Crystal, Case, Method, Remark, Result
non-crystalline In-Ga oxide of metal composition In:Ga = 1:5, "Ga atom (with a share of the trapped electrons; neighbours O at 1.90, 1.90 and 1.91 Å; nearest metal In at 2.65 Å; 1.7 Å from the defect) at an O vacancy holding one H (charge -1; as H on metal; the missing O was bonded to 1 In and 2 Ga; nearest metals Ga at 1.7 Å, In at 1.8 Å, Ga at 2.2 Å, Ga at 3.2 Å and Ga at 3.3 Å)", LAK on r²SCAN geometries, "such values missed their lab check; a learned potential made the glass; metals trap two of the electrons, and in HSE06 such forms are almost never as stable as charge +1; the sign means little, as η is near 1", C_Q (e²qQ/h) of ⁷¹Ga -18.0 MHz; asymmetry η_Q of the quadrupole coupling tensor 0.83
non-crystalline Ga-Zn oxide of metal composition Ga:Zn = 5:1, "Ga atom (bonded to 4 O at 1.81 to 1.88 Å) (the 4th highest in coupling of 4 such), defect-free, quenched sample 6", r²SCAN, such values missed their lab check; a learned potential made the glass, C_Q (e²qQ/h) of ⁷¹Ga -12.3 MHz; asymmetry η_Q of the quadrupole coupling tensor 0.82
non-crystalline In–Ga–Zn oxide with [In]:[Ga]:[Zn] = 1:4:1, "Ga atom (bonded to 4 O; 3.77 Å from the defect) at interstitial H (charge +1; as a hydroxyl; nearest metals Ga at 2.3 Å, Ga at 2.6 Å, In at 2.7 Å, Zn at 3.0 Å and Ga at 3.2 Å)", r²SCAN, such values missed their lab check; a learned potential made the glass, C_Q (e²qQ/h) of ⁷¹Ga 15.9 MHz; asymmetry η_Q of the quadrupole coupling tensor 0.10
Ga₂O₃ in the amorphous phase, "Ga atom (bonded to 4 O; 3.83 Å from the defect) at interstitial H (charge +1; as a hydroxyl; nearest metals Ga at 2.4 Å, Ga at 2.7 Å, Ga at 3.1 Å, Ga at 3.3 Å and Ga at 3.3 Å)", r²SCAN, such values missed their lab check; a learned potential made the glass, C_Q (e²qQ/h) of ⁷¹Ga -24.2 MHz; asymmetry η_Q of the quadrupole coupling tensor 0.70
non-crystalline In–Ga–Zn oxide with [In]:[Ga]:[Zn] = 2:3:1, "Ga atom (bonded to 5 O at 1.82 to 2.12 Å), defect-free, quenched sample 5", r²SCAN, such values missed their lab check; a learned potential made the glass, C_Q (e²qQ/h) of ⁷¹Ga -14.1 MHz; asymmetry η_Q of the quadrupole coupling tensor 0.52
non-crystalline Ga-Zn oxide of metal composition Ga:Zn = 1:1, "Ga atom (with a share of the trapped electrons; neighbours O at 1.86, 1.87 and 1.89 Å; H at 1.53 Å; nearest metal Zn at 2.90 Å; 1.53 Å from the defect) at an O vacancy with one H 3.9 Å away (charge -1; as H on metal; the missing O was bonded to 3 Ga; the metals nearest to the vacant site are Ga at 1.3 Å, Ga at 1.5 Å, Zn at 1.8 Å, Zn at 3.2 Å and Zn at 3.3 Å)", r²SCAN, such values missed their lab check; a learned potential made the glass; metals trap two of the electrons, C_Q (e²qQ/h) of ⁷¹Ga -27.1 MHz; asymmetry η_Q of the quadrupole coupling tensor 0.37
non-crystalline In-Ga oxide of metal composition In:Ga = 1:2, "Ga atom (bonded to 4 O; 3.80 Å from the defect) at interstitial H (charge +1; as a hydroxyl; nearest metals Ga at 2.4 Å, In at 2.8 Å, Ga at 2.8 Å, In at 3.0 Å and Ga at 3.1 Å)", LAK on r²SCAN geometries, such values missed their lab check; a learned potential made the glass, C_Q (e²qQ/h) of ⁷¹Ga 22.2 MHz